Q: What does r2SCAN on HSE06 geometries give for the vacancy-P pair (V<sub>Zr</sub>–P<sub>Si</sub>) in zirconium silicate (space group I4<sub>1</sub>/amd) (charge 0, spin 1/2, about C1 symmetry, nucleus: Zr with 8 O at 2.12 to 2.28 Å, 4.22 Å from the atom with the most spin) (remark: this charge is never the stable one; the isotropic part is numerically unsure by about 3 MHz; the isotropic part lacks core polarization; in a test radical the isotropic part was over 25% off the all-electron value)?
A: The isotropic hyperfine parameter a for zirconium-91 is 0.69 MHz.

Task: estimate the r2SCAN on HSE06 geometries result for the vacancy-Nb pair (V<sub>O</sub>–Nb<sub>Zr</sub>) in monoclinic zirconia (charge -1, spin 1, on the O site with 4 Zr at a mean 2.21 Å, about C1 symmetry, nucleus: Zr with 7 O at 2.05 to 2.29 Å, 3.43 Å from the atom with the most spin) (remark: hardly checked against measurements for such a metal; the isotropic part is numerically unsure by about 3 MHz; the isotropic part lacks core polarization; in a test radical the isotropic part was over 25% off the all-electron value).
Answer: isotropic hyperfine parameter a for zirconium-91 -3.73 MHz

Q: What does DD-PBE0 on HSE06 geometries give for the vacancy-Zr pair (V<sub>In</sub>–Zr<sub>In</sub>) in bixbyite indium oxide (space group Ia-3) (charge -1, spin 1/2, on the In site with 6 O at a mean 2.18 Å and the In site with 6 O at a mean 2.19 Å, about C1 symmetry, nucleus: Zr with 6 O at 1.97 to 2.26 Å, part of the defect, 5.37 Å from the atom with the most spin) (remark: this charge is never the stable one; the isotropic part is numerically unsure by about 3 MHz; the isotropic part lacks core polarization)?
A: The isotropic hyperfine parameter a for zirconium-91 is -0.03 MHz.

Task: estimate the HSE06 result for the Si-C pair (Si<sub>Hf</sub>–C<sub>O</sub>) in ordered Hf<sub>0.5</sub>Zr<sub>0.5</sub>O<sub>2</sub> (space group Pc) (polar orthorhombic phase, Hf and Zr in alternate (001) planes, charge +1, spin 1/2, on the O site with 2 Hf and 1 Zr at a mean 2.11 Å, about C1 symmetry, nucleus: Zr with 7 O at 2.02 to 2.87 Å and 1 C at 2.45 Å, 2.45 Å from the atom with the most spin) (remark: the isotropic part is numerically unsure by about 3 MHz; the isotropic part lacks core polarization).
Answer: isotropic hyperfine parameter a for zirconium-91 15.0 MHz

Q: What does r2SCAN on HSE06 geometries give for Zr on Hf's site next to a vacancy of O in HfO2 (space group Pca21) (charge -1, spin 1/2, on the O site with 4 Hf at a mean 2.18 Å, about C1 symmetry, nucleus: Zr with 6 O at 2.10 to 2.42 Å, part of the defect and with the most spin) (remark: hardly checked against measurements for such a metal; much of the isotropic part may be the PAW potential's error; the isotropic part is numerically unsure by about 3 MHz; the electron may be partly the host's own; the orbital term is left out, and may be large; the isotropic part lacks core polarization; in a test radical the isotropic part was over 25% off the all-electron value)?
A: The isotropic hyperfine parameter a for zirconium-91 is 33.4 MHz.

Q: What does r2SCAN on HSE06 geometries give for the Zr-O pair (Zr<sub>Al</sub>–O<sub>N</sub>) in aluminum nitride (charge 0, spin 1, about Cs symmetry, nucleus: Zr with 4 N at 2.10 to 2.69 Å and 1 O at 2.21 Å, part of the defect and with the most spin) (remark: hardly checked against measurements for such a metal; the ground state is unsure; much of the isotropic part may be the PAW potential's error; the isotropic part is numerically unsure by about 3 MHz; the orbital term is left out, and may be large; the isotropic part lacks core polarization; in a test radical the isotropic part was over 25% off the all-electron value)?
A: The isotropic hyperfine parameter a for zirconium-91 is 29.8 MHz.